Calculations on a Zn atom (neighbours O at 1.92, 1.96, 1.98 and 2.02 Å; nearest metal Zn at 2.95 Å) in amorphous InGaZnO4 of low density (5.53 g/cm³) (defect-free, quenched sample 6) with HSE06 ΔSCF on r2SCAN geometries (remark: not checked against measurements; a learned potential made the glass) yield a Zn 2p BE shift vs. mean Zn BE of the defect-free film of 0.29 eV.